First-principles data

PBEsol run on GaTe (gallium telluride), atomically thin sheet, uniaxial strain of +4% in the sheet plane, transverse to the shortest primitive vector finished: direction-averaged hole mass mh (harmonic mean) = 0.344 m0, E(ε) − E(0) = 6.811 meV atom⁻¹, uniaxial membrane stress (negative in compression) = 1.462 N/m
LDA run on ZnGeO₂ (Cmc2₁, No. 36) finished: direction-averaged hole mass mh (harmonic mean) = 0.665 m0
PBE run on SnC₃O₈ (C2, No. 5) finished: direction-averaged hole mass mh (harmonic mean) = 3.095 m0
PBE+D3 run on In₄Al₃P₃As₄ (R3m, No. 160) finished: direction-averaged hole mass mh (harmonic mean) = 0.160 m0
PBE run on KLaZr2O6 (Pmm2) (remark: doubtful) finished: direction-averaged hole mass mh (harmonic mean) = 2.061 m0
LDA run on H₄AsF (P6₃mc, No. 186) (remark: doubtful) finished: direction-averaged hole mass mh (harmonic mean) = 2.304 m0
r2SCAN run on Rb₅AgTe₃ (P6̄2m, No. 189), P = 1 GPa (remark: doubtful) finished: direction-averaged hole mass mh (harmonic mean) = 2.027 m0
PBE run on Ba₂SnTiO₆ (P4/mmm, No. 123), +1% [100] uniaxial strain (remark: doubtful) finished: direction-averaged hole mass mh (harmonic mean) = 1.155 m0
PBE run on KLa₂TaO₆ (P4mm, No. 99) (remark: doubtful) finished: direction-averaged hole mass mh (harmonic mean) = 2.981 m0
PBEsol run on ZrSn₅N₈ (F4̄3m, No. 216) (remark: doubtful) finished: direction-averaged hole mass mh (harmonic mean) = 0.895 m0
PBEsol run on Mg₂CdZnSe₄ (P3m1, No. 156) finished: direction-averaged hole mass mh (harmonic mean) = 0.376 m0, VRH shear modulus G = 16.47 GPa, Young's modulus E in the Hill approximation = 44.69 GPa, stiffness matrix element C11 = 74.69 GPa, stiffness matrix element C12 = 42.75 GPa
AM05 run on PbSO₄ (lead(II) sulfate) (Pmn2₁, No. 31) (remark: doubtful) finished: direction-averaged hole mass mh (harmonic mean) = 0.807 m0
GLLB-SC run on ScN (scandium nitride) (P6₃/mmc, No. 194), biaxially strained by +1.5% in the (0001) plane, cell otherwise fixed finished: direction-averaged hole mass mh (harmonic mean) = 0.492 m0
r2SCAN+D3(BJ) run on TiSiO₄ (titanium orthosilicate) (P6̄m2, No. 187) (remark: doubtful) finished: direction-averaged hole mass mh (harmonic mean) = 1.694 m0
r2SCAN+rVV10 run on YScInN₃ (Imm2, No. 44) (remark: doubtful) finished: direction-averaged hole mass mh (harmonic mean) = 0.625 m0
PBEsol run on Mg2CdZn5O8 (Cm), -1% biaxial strain in the (001) plane finished: direction-averaged hole mass mh (harmonic mean) = 0.678 m0, E(ε) − E(0) = 1.285 meV atom⁻¹, mean in-plane stress σ∥ (positive = tensile) = -1.543 GPa
LDA run on VCl₂ (vanadium(II) chloride) (C2/m, No. 12), -3% equibiaxial strain in (001) (remark: doubtful) finished: direction-averaged hole mass mh (harmonic mean) = 6.610 m0
r2SCAN run on W2Se3Te (P3m1) finished: direction-averaged hole mass mh (harmonic mean) = 0.988 m0
LDA run on BaSrZr₂O₆ (Pmm2, No. 25) (remark: doubtful) finished: direction-averaged hole mass mh (harmonic mean) = 1.208 m0
r2SCAN run on LiTaO₃ (lithium tantalate) (P4/mbm, No. 127) finished: direction-averaged hole mass mh (harmonic mean) = 1.728 m0
r2SCAN run on Cd4SeTe3 (Cm), +2.4% biaxial strain in the (100) plane finished: direction-averaged hole mass mh (harmonic mean) = 0.217 m0, mean in-plane stress σ∥ (positive = tensile) = 1.685 GPa
LDA run on PbCd₂SeTe₂ (Imm2, No. 44) finished: direction-averaged hole mass mh (harmonic mean) = 0.602 m0
r2SCAN run on Sr₂HfTiO₆ (Amm2, No. 38) (remark: doubtful) finished: direction-averaged hole mass mh (harmonic mean) = 1.309 m0
LDA run on Ba₂GaTaO₆ (P4/mmm, No. 123) finished: direction-averaged hole mass mh (harmonic mean) = 1.427 m0
PBEsol run on Al7As3PSb3 (P1) finished: direction-averaged hole mass mh (harmonic mean) = 0.216 m0
LDA run on NaAgCl₂ (P3̄m1, No. 164), -1.5% equibiaxial strain in (0001) (remark: doubtful) finished: direction-averaged hole mass mh (harmonic mean) = 1.227 m0
PBE run on Pb₃HfZr₂O₉ (Cmmm, No. 65) (remark: doubtful) finished: direction-averaged hole mass mh (harmonic mean) = 1.909 m0
PBEsol run on KLiBi2O6 (R32) (remark: doubtful: the gap is so narrow that the bands may be inverted) finished: direction-averaged hole mass mh (harmonic mean) = 3.050 m0
PBE run on InGa₂AlP₄ (Pm, No. 6) finished: direction-averaged hole mass mh (harmonic mean) = 0.265 m0
vdW-DF2 run on HfO2 (C2/m), +1.6% biaxial strain in the (100) plane, other dimensions held (remark: doubtful) finished: direction-averaged hole mass mh (harmonic mean) = 4.591 m0
PBE run on BaPbZr₂O₆ (P4/mmm, No. 123), -1.5% [110] uniaxial strain (remark: doubtful) finished: direction-averaged hole mass mh (harmonic mean) = 1.570 m0
PBE run on Ga₄SeS₃ (Pm, No. 6) (remark: doubtful: it relaxed to a cell whose proportions differ from the given one's by over 8%) finished: direction-averaged hole mass mh (harmonic mean) = 0.747 m0